## Pt$_{2}$NiGe [Fmmm], r2SCAN structure, axes a < b < c
HSE06 + Boltzmann transport with a constant mean free path results
remark: the same calculation in r2SCAN missed its lab check; the mean Hall coefficient's sign depends on the scattering that is assumed
ordinary Hall effect (OHE) coefficient in a weak a-axis magnetic field at 295 K (negative for electrons): 4.01 ×10⁻¹⁰ m³/C
ordinary Hall coefficient R$_{0}$ at 295 K in a weak field parallel to b (negative for electron-like carriers): 3.76 ×10⁻¹⁰ m³/C
low-field ordinary Hall coefficient R$_{H}$ at 295 K for B ∥ c: -0.046 ×10⁻¹⁰ m³/C
direction-averaged initial slope dρ_H/dB of the ordinary Hall resistivity at 295 K (negative if electron-like): 2.57 ×10⁻¹⁰ m³/C

## antifluorite Rh$_{2}$As, r2SCAN structure
r²SCAN + Boltzmann transport with a constant mean free path results
remark: this method missed its lab check
ordinary Hall coefficient R$_{0}$ in the weak-field limit at 295 K (negative for electron-like carriers): 2.76 ×10⁻¹⁰ m³/C

## Na$_{2}$AuSn$_{3}$ [P6$_{3}$/mmc], r2SCAN structure
HSE06 + Boltzmann transport with a constant relaxation time results
remark: the same calculation in r2SCAN missed its lab check on Hall coefficients for a constant mean free path; the mean Hall coefficient's sign depends on the scattering that is assumed
ordinary Hall effect (OHE) coefficient in a weak a-axis magnetic field at 295 K (negative for electrons): 10.6 ×10⁻¹⁰ m³/C
low-field ordinary Hall coefficient R$_{H}$ at 295 K for B ∥ c: 15.6 ×10⁻¹⁰ m³/C
direction-averaged initial slope dρ_H/dB of the ordinary Hall resistivity at 295 K (negative if electron-like): 12.3 ×10⁻¹⁰ m³/C

## CaNi$_{2}$P$_{2}$ [I4/mmm], r2SCAN structure
LAK + Boltzmann transport with a constant mean free path results
remark: the same calculation in r2SCAN missed its lab check
ordinary Hall effect (OHE) coefficient in a weak a-axis magnetic field at 295 K (negative for electrons): -0.407 ×10⁻¹⁰ m³/C
low-field ordinary Hall coefficient R$_{H}$ at 295 K for B ∥ c: 0.032 ×10⁻¹⁰ m³/C
direction-averaged initial slope dρ_H/dB of the ordinary Hall resistivity at 295 K (negative if electron-like): -0.261 ×10⁻¹⁰ m³/C

## YOsB$_{4}$ [Pbam], r2SCAN structure, axes c < a < b
r²SCAN+SOC + Boltzmann transport with a constant mean free path results
remark: the same calculation in r2SCAN missed its lab check
ordinary Hall effect (OHE) coefficient in a weak a-axis magnetic field at 295 K (negative for electrons): -8.08 ×10⁻¹⁰ m³/C
ordinary Hall coefficient R$_{0}$ at 295 K in a weak field parallel to b (negative for electron-like carriers): -8.70 ×10⁻¹⁰ m³/C
low-field ordinary Hall coefficient R$_{H}$ at 295 K for B ∥ c: -9.58 ×10⁻¹⁰ m³/C
direction-averaged initial slope dρ_H/dB of the ordinary Hall resistivity at 295 K (negative if electron-like): -8.79 ×10⁻¹⁰ m³/C

## TiPdGe [P-62m], r2SCAN structure
PBEsol + Boltzmann transport with a constant mean free path results
remark: the same calculation in r2SCAN missed its lab check; the mean Hall coefficient's sign depends on the scattering that is assumed
ordinary Hall effect (OHE) coefficient in a weak a-axis magnetic field at 295 K (negative for electrons): -2.19 ×10⁻¹⁰ m³/C
low-field ordinary Hall coefficient R$_{H}$ at 295 K for B ∥ c: 7.99 ×10⁻¹⁰ m³/C
direction-averaged initial slope dρ_H/dB of the ordinary Hall resistivity at 295 K (negative if electron-like): 1.21 ×10⁻¹⁰ m³/C

## L12 HfRh$_{3}$, r2SCAN structure
PBEsol + Boltzmann transport with a constant mean free path results
remark: the same calculation in r2SCAN missed its lab check
ordinary Hall coefficient R$_{0}$ in the weak-field limit at 295 K (negative for electron-like carriers): 1.36 ×10⁻¹⁰ m³/C

## Zr$_{5}$Sb$_{3}$Se [P6$_{3}$/mcm], r2SCAN structure
HSE06 + Boltzmann transport with a constant mean free path results
remark: the same calculation in r2SCAN missed its lab check
ordinary Hall effect (OHE) coefficient in a weak a-axis magnetic field at 295 K (negative for electrons): -2.41 ×10⁻¹⁰ m³/C
low-field ordinary Hall coefficient R$_{H}$ at 295 K for B ∥ c: 10.9 ×10⁻¹⁰ m³/C
direction-averaged initial slope dρ_H/dB of the ordinary Hall resistivity at 295 K (negative if electron-like): 2.02 ×10⁻¹⁰ m³/C

## vulcanite CuTe [Pmmn], r2SCAN structure, axes a < b < c
PBEsol + Boltzmann transport with a constant mean free path results
remark: the same calculation in r2SCAN missed its lab check; without dispersion, so weakly bound layers or chains may lie too far apart; the lattice has imaginary phonons at 295 K in one or more functionals; so anisotropic that a polycrystal's value can lie far from the mean; numerically unsure, as it hardly conducts in one direction
ordinary Hall effect (OHE) coefficient in a weak a-axis magnetic field at 295 K (negative for electrons): -2.01 ×10⁻¹⁰ m³/C
ordinary Hall coefficient R$_{0}$ at 295 K in a weak field parallel to b (negative for electron-like carriers): -4.00 ×10⁻¹⁰ m³/C
low-field ordinary Hall coefficient R$_{H}$ at 295 K for B ∥ c: 1.04 ×10⁻¹⁰ m³/C
direction-averaged initial slope dρ_H/dB of the ordinary Hall resistivity at 295 K (negative if electron-like): -1.66 ×10⁻¹⁰ m³/C

## Pd5Cu5B2 [F-43m], r2SCAN structure
HSE06 + Boltzmann transport with a constant mean free path results
remark: the same calculation in r2SCAN missed its lab check; may not be converged
ordinary Hall coefficient R$_{0}$ in the weak-field limit at 295 K (negative for electron-like carriers): -5.95 ×10⁻¹⁰ m³/C

## SrGaGe [P6$_{3}$/mmc], r2SCAN structure
LAK + Boltzmann transport with a constant mean free path results
remark: the same calculation in r2SCAN missed its lab check; the mean Hall coefficient's sign depends on the scattering that is assumed
ordinary Hall effect (OHE) coefficient in a weak a-axis magnetic field at 295 K (negative for electrons): -1.35 ×10⁻¹⁰ m³/C
low-field ordinary Hall coefficient R$_{H}$ at 295 K for B ∥ c: 3.26 ×10⁻¹⁰ m³/C
direction-averaged initial slope dρ_H/dB of the ordinary Hall resistivity at 295 K (negative if electron-like): 0.190 ×10⁻¹⁰ m³/C

## B20 RhSn
r²SCAN + Boltzmann transport with electron-phonon scattering results
remark: this method missed its lab check on Hall coefficients for a constant mean free path; may not be converged
ordinary Hall coefficient R$_{0}$ in the weak-field limit at 295 K (negative for electron-like carriers): -1.10 ×10⁻¹⁰ m³/C
lattice-scattering-limited Hall mobility at 295 K: 2.3 cm²/(V s)

## TaFeP [Pnma], r2SCAN structure, axes b < a < c
r²SCAN + Boltzmann transport with a constant relaxation time results
remark: this method missed its lab check on Hall coefficients for a constant mean free path
ordinary Hall effect (OHE) coefficient in a weak a-axis magnetic field at 295 K (negative for electrons): -8.52 ×10⁻¹⁰ m³/C
ordinary Hall coefficient R$_{0}$ at 295 K in a weak field parallel to b (negative for electron-like carriers): 1.15 ×10⁻¹⁰ m³/C
low-field ordinary Hall coefficient R$_{H}$ at 295 K for B ∥ c: -12.6 ×10⁻¹⁰ m³/C
direction-averaged initial slope dρ_H/dB of the ordinary Hall resistivity at 295 K (negative if electron-like): -6.64 ×10⁻¹⁰ m³/C

## CsCl-type LuPd, r2SCAN structure
r²SCAN + Boltzmann transport with a constant relaxation time results
remark: this method missed its lab check on Hall coefficients for a constant mean free path
ordinary Hall coefficient R$_{0}$ in the weak-field limit at 295 K (negative for electron-like carriers): -0.693 ×10⁻¹⁰ m³/C

## L21 ScAu$_{2}$In
r²SCAN + Boltzmann transport with electron-phonon scattering results
remark: this method missed its lab check on Hall coefficients for a constant mean free path; the phonons aren't converged
ordinary Hall coefficient R$_{0}$ in the weak-field limit at 295 K (negative for electron-like carriers): 0.493 ×10⁻¹⁰ m³/C
lattice-scattering-limited Hall mobility at 295 K: 2.1 cm²/(V s)

## NiRhP [P4/nmm], r2SCAN structure
r²SCAN + Boltzmann transport with a constant relaxation time results
remark: this method missed its lab check on Hall coefficients for a constant mean free path; a component's sign depends on the scattering that is assumed
ordinary Hall effect (OHE) coefficient in a weak a-axis magnetic field at 295 K (negative for electrons): -2.23 ×10⁻¹⁰ m³/C
low-field ordinary Hall coefficient R$_{H}$ at 295 K for B ∥ c: 4.46 ×10⁻¹⁰ m³/C
direction-averaged initial slope dρ_H/dB of the ordinary Hall resistivity at 295 K (negative if electron-like): 0.001 ×10⁻¹⁰ m³/C